Computed values

## CrTiNbN3 (P3m1), -2% biaxial strain in the (11-20) plane
DFT (PBEsol) results
density of states N(E) averaged over approximately E_F ± 0.2 eV: 0.407 states/eV per atom
degree of spin polarisation around E_F: -6.28 %
maximum spin magnetic moment on a single atom: 2.099 Bohr magnetons
energy difference ΔE with respect to the unstrained lattice: 14.16 meV/atom
⟨σ_∥⟩ (tension positive): -12.02 GPa

## niobium molybdenum carbide (Nb3Mo3C4) (P4mm), at 2.5 gigapascals
LAK results
density of states N(E) averaged over approximately E_F ± 0.2 eV: 0.445 states/eV per atom